Computed values

With PBEsol ΔSCF on r2SCAN+rVV10 geometries, we obtain for a surface O atom (bonded to 2 Hf, and to Al of the adsorbate; level with the adsorbate-free surface's top heavy atom) beside intact adsorbed AlEt3 on clean monoclinic HfO$_{2}$(001) slab (θ = 0.95 nm⁻²) (remark: its lab check passed, but had no case like this; the surface is metastable, as it has a lower form; at best metastable, as a reacted form is lower) a core-level O 1s binding energy (from the vacuum level of the adsorbate-free surface, calibrated to one measured line) of 536.05 eV and a core-level O 1s binding-energy shift (relative to the substrate's own line) of -0.13 eV.
Calculations on the reaction O-Fe(C5H5)* + H2 → O-FeH* + CpH (co-reactant's ligand exchange; following O-H* + FeCp2 → O-Fe(C5H5)* + CpH; the grafted Fe is bonded to one O and one OH of the surface) on α-cristobalite SiO$_{2}$(101) with 4.9 single Si-OH groups per nm² (surface supercell of 1.63 nm²) with r2SCAN+rVV10 yield a Bader charge of the reacting Fe atom at the transition state of 1.28 e.